[DFT (r2SCAN)] NaScB4 (sodium scandium boride) (P6/mmm): density = 2.84 g/cm³, energy above competing phases = 198 meV/atom, cohesive energy = 5.28 eV/atom, states at Fermi level = 0.37 per eV per atom